pristine (010) facet of β-phase Ga2O3, surface Ga atom (bonded to 4 O, and to C of the adsorbate; 0.3 Å above the adsorbate-free surface's top heavy atom) beside reacted hexafluorobutadiene (split into F (on Ga) and C4F5 (on Ga and O)), areal coverage of 0.73 per square nanometer
functional: r2SCAN ΔSCF on r2SCAN+rVV10 geometries
remark: its lab check passed, but had no case like this; the surface is metastable, as it has a lower form; its calibration, in a metal, may not carry over; other products may be lower
core-level Ga 2p3/2 binding energy (from the vacuum level of the adsorbate-free surface, calibrated to one measured line): 1123.52 eV